According to HISS, the (0 1 0) face of Cs2SrZn2S4 (C2/m) (6.1 Å thick) has a calculated smallest valence-to-conduction band gap at the same k-point of 2.035 eV.
According to MS-PBEl, Ag substituting for Pt in Pt2CuIn4 (R-3m) (1 in 8) has an average DOS within approximately ±0.4 eV of the Fermi level of 0.427 states/eV per atom.